First-principles data

## PCl3 on an a-SiO2 surface with an OH density of 4.1 nm⁻², associative (non-dissociative) adsorption at 0.69 nm⁻²
ωB97M-V//r2SCAN+rVV10 results
remark: the same calculation in r2SCAN+rVV10 missed its lab check; one small patch, and a learned potential made the glass; the surface is metastable, as it has a lower form
adsorption energy E_ads (negative = exothermic): -0.67 eV

## SiMe3Cl adsorbed on aminated monoclinic HfO2(001), with 3.8 bridging NH2 and 3.8 bridging OH per nm², associative (non-dissociative) adsorption at 0.95 nm⁻²
RPA+rSE@PBEsol//r2SCAN+rVV10 results
remark: not checked against measurements; the surface is metastable, as it has a lower form; at best metastable, as a reacted form is lower in r2SCAN+rVV10
adsorption energy E_ads (negative = exothermic): -0.49 eV

## OH adsorbed on F-terminated Si(100)-(2×1) with one F per dimer atom, associative (non-dissociative) adsorption at 0.85 nm⁻²
HSE06-D3//r2SCAN+rVV10 results
remark: not checked against measurements; at best metastable, as a reacted form is lower in r2SCAN+rVV10; a bond of the surface opens
adsorption energy E_ads (negative = exothermic): -2.92 eV

## ZnMe2 adsorbed on Ru(0001), with a full layer of H in fcc hollows, associative (non-dissociative) adsorption at 0.99 nm⁻²
rev-vdW-DF2 results
remark: not checked against measurements
adsorption energy E_ads (negative = exothermic): -0.34 eV

## tin acetylacetonate Sn(acac)2 on hydroxylated α-Al2O3(0001) with 15.3 bridging OH per nm², associative (non-dissociative) adsorption at 0.73 nm⁻²
HSE06-D3//r2SCAN+rVV10 results
remark: not checked against measurements
adsorption energy E_ads (negative = exothermic): -1.59 eV

## AlMe2Cl adsorbed on hydroxylated anatase TiO2(001), with 4.7 terminal OH per nm², associative (non-dissociative) adsorption at 0.78 nm⁻²
RPA+rSE@PBEsol//r2SCAN+rVV10 results
remark: not checked against measurements; the real surface's reconstruction is left out; counts from the monomer, though the vapour can be largely dimers; at best metastable, as a reacted form is lower in r2SCAN+rVV10
adsorption energy E_ads (negative = exothermic): -1.63 eV

## SiMe2(NMe2)2 adsorbed on amorphous Si3N4 with 4.3 NH2 and 4.3 NH per nm², coverage 0.86 per nm², intact
HSE06-D3//r2SCAN+rVV10 results
remark: not checked against measurements; one small patch, and a learned potential made the glass; the surface is metastable, as it has a lower form
adsorption energy E_ads (negative = exothermic): -0.81 eV

## octafluorocyclobutane adsorbed on bare Mo(110), associative (non-dissociative) adsorption at 0.89 nm⁻²
vdW-DF2 results
remark: the same calculation in r2SCAN+rVV10 missed its lab check
adsorption energy E_ads (negative = exothermic): -0.32 eV